{"formula": "MgZnSe2", "sg": "Cm", "xc": "PBEsol", "mass density [g/cm^3]": 4.240, "average nearest-neighbor distance ⟨d_NN⟩ [angstrom]": 2.475, "cell length a [angstrom]": 15.10, "unit cell dimension b [angstrom]": 4.084, "cell length c [angstrom]": 7.111, "lattice angle β of the conventional cell [deg]": 117.8}
{"formula": "Hf5C2N3", "sg": "#139", "case": "+1.2% uniaxial strain along [001]", "xc": "PBEsol", "V/N [Å³/atom]": 12}
{"formula": "Zn2HfPbO6", "sg": "R3", "xc": "SevenNet-l3i5+D3(BJ) (machine-learned potential)", "lowest optical-branch frequency at the BZ center (negative for an imaginary mode) [1/cm]": 87.24}
{"formula": "Ag2ZnSnS4", "sg": "Pmn21", "xc": "PBEsol", "computed band gap [eV]": 0.3}
{"formula": "spinel Si3N4", "case": "at 4 GPa", "xc": "PBEsol0", "computed band gap [eV]": 5.5, "experiment": "Si3N4 (c (cubic), Fd-3m) at ambient pressure: band gap 4.8 eV"}
{"formula": "TaRu3", "sg": "Pm-3m", "case": "+1.5% uniaxial strain along [110]", "xc": "r2SCAN", "near-Fermi-level density of states (DOS, window half-width ≈ 0.2 eV) [states/eV per atom]": 1.071, "average band velocity magnitude at E_F [10⁵ m/s]": 4.970}
{"formula": "Sn3TiS4Se4", "case": "2D form", "xc": "PBE", "remark": "doubtful", "work function Φ [eV]": 6.1}
{"formula": "TiSi", "sg": "Cmcm", "xc": "PBE", "V/N [Å³/atom]": 17}
{"formula": "Al9Fe2Ba", "sg": "#191", "case": "-1% biaxial strain in the (0001) plane", "xc": "PET-MAD-S 1.6 (machine-learned potential)", "strain energy per atom [meV/atom]": 1.749, "average in-plane stress (tensile positive) [GPa]": -1.567}
{"formula": "ReWSe4", "sg": "#187", "xc": "r2SCAN", "near-Fermi-level density of states (DOS, window half-width ≈ 0.2 eV) [states/eV per atom]": 0.358, "spin polarization P close to the Fermi level [%]": 86.90, "highest spin magnetic moment among all atomic sites [μB]": 0.934}
{"formula": "SiC", "sg": "#194", "xc": "optB86b-vdW", "near-Fermi-level density of states (DOS, window half-width ≈ 0.2 eV) [states/eV per atom]": 0.124, "energy difference ΔE with respect to the Cm phase [meV/atom]": 506.7}
{"formula": "VWO4", "sg": "#65", "case": "+2% biaxial strain in the (001) plane, other dimensions held", "xc": "PBEsol", "near-Fermi-level density of states (DOS, window half-width ≈ 0.2 eV) [states/eV per atom]": 0.560}
{"formula": "vacancy-ordered double perovskite Cs2TeCl6", "sg": "#225", "case": "+2% biaxial strain in the (001) plane, other dimensions held", "xc": "LDA", "electron effective mass [mₑ]": 0.67}
{"formula": "Ni4SiGe", "sg": "P-6m2", "xc": "RPBE", "near-Fermi-level density of states (DOS, window half-width ≈ 0.2 eV) [states/eV per atom]": 0.620}
{"formula": "MnLaBa2O5", "sg": "#4", "xc": "r2SCAN", "magnetization M [Bohr magnetons per atom]": 0.4}
{"formula": "beta-TaNO", "sg": "#14", "xc": "TPSS", "remark": "doubtful: it includes the strain energy of another functional's geometry", "formation enthalpy [eV atom⁻¹]": -1.9}
{"formula": "A15 GaNb3", "xc": "PBEsol", "near-Fermi-level density of states (DOS, window half-width ≈ 0.2 eV) [states/eV per atom]": 1.563}
{"formula": "BiCu2SbS4", "sg": "#11", "xc": "PBE", "minimum distance from Bi to its nearest neighbors [angstrom]": 2.592, "longest Bi–neighbour distance in the first coordination sphere [angstrom]": 2.687}
{"formula": "Al2PSb", "sg": "#160", "case": "at 1 GPa", "xc": "PBE", "lowest optical-branch frequency at the BZ center (negative for an imaginary mode) [1/cm]": 72.76}
{"formula": "CuAu-ordered Ga2PAs", "xc": "PBEsol", "V/N [Å³/atom]": 21}
{"formula": "GaY2P3", "sg": "#187", "xc": "r2SCAN", "remark": "doubtful", "near-Fermi-level density of states (DOS, window half-width ≈ 0.2 eV) [states/eV per atom]": 0.232}
{"formula": "TiHfSr2O6", "sg": "#38", "case": "+3.6% shear strain between [001] and [100]", "xc": "PET-MAD-S 1.6 (machine-learned potential)", "strain energy per atom [meV/atom]": 4.353, "shear component of the stress tensor [GPa]": 2.942}
{"formula": "Ti2ScYO7", "sg": "#5", "case": "-1% uniaxial strain along [100]", "xc": "SevenNet-l3i5 (machine-learned potential)", "strain energy per atom [meV/atom]": 0.538, "tension-positive uniaxial stress [GPa]": -1.216}
{"formula": "Zn5Mg3Se2Te6", "sg": "#160", "xc": "PET-OMat-S (machine-learned potential)", "lowest optical-branch frequency at the BZ center (negative for an imaginary mode) [1/cm]": 17.30}